Simulation summary

SrCu3S3 in R-3 was studied in r2SCAN, where its mean Bader atomic volume of strontium equals 18.1 Å3, its mean Bader atomic volume of copper equals 13.2 Å3 and its mean Bader atomic volume of sulfur equals 25.2 Å3.
CaAu8Ga2 in C2/m was studied in r2SCAN, where its mean Bader atomic volume of calcium equals 12.6 Å3, its mean Bader atomic volume of gold equals 20.6 Å3 and its mean Bader atomic volume of gallium equals 12.4 Å3.